crystal & space group & theory & net magnetization [μ_B/atom] \\
\hline
AuGa & #62 & r2SCAN & 0.00 \\
OsBe2 & P63/mmc & r2SCAN & 0.00 \\
SnI₂ & #12 & r²SCAN+rVV10 & 0.00 \\
NaMgPdH₆ & #216 & r2SCAN & 0.00 \\
Cu₆Hg₃Sb₄S₁₂ & #146 & r2SCAN & 0.00 \\
BiTi₂NCl₂ & #164 & optB86b-vdW & 0.00 \\
Na3Y(BO3)2 & P212121 & r2SCAN & 0.00 \\
LaTiNbO₆ & #19 & r2SCAN & 0.00 \\